compound	space group	case	functional	remark	result
diamond (carbon)	-	O_C–Mg_C center, charge state -2	r2SCAN	such values missed their lab check	initial-state C 1s binding-energy shift from the perfect crystal (mean over 2 atoms 2.9 Å from the defect's centre, the lower in value of 2 sorts there) -1.87 eV; initial-state C 1s binding-energy shift from the perfect crystal (mean over 2 atoms 2.9 Å from the defect's centre, the higher in value of 2 sorts there) -1.07 eV; initial-state C 1s binding-energy shift from the perfect crystal (one atom 3.0 Å from the defect's centre) -1.05 eV; initial-state C 1s binding-energy shift from the perfect crystal (one atom 3.3 Å from the defect's centre) -0.89 eV
4H-silicon carbide	P63mc	H_i–N_C center, 4H polytype, 0 charge state, C site with 4 Si neighbors at 1.89 Å	r2SCAN	such values missed their lab check	initial-state C 1s binding-energy shift from the perfect crystal (mean over 2 atoms 2.5 Å from the defect's centre) -0.03 eV; initial-state C 1s binding-energy shift from the perfect crystal (mean over 2 atoms 2.6 Å from the defect's centre) -0.18 eV; initial-state C 1s binding-energy shift from the perfect crystal (mean over 2 atoms 3.2 Å from the defect's centre) 0.17 eV; initial-state C 1s binding-energy shift from the perfect crystal (one atom 3.4 Å from the defect's centre) -0.01 eV; initial-state C 1s binding-energy shift from the perfect crystal (one atom 3.8 Å from the defect's centre) 0.10 eV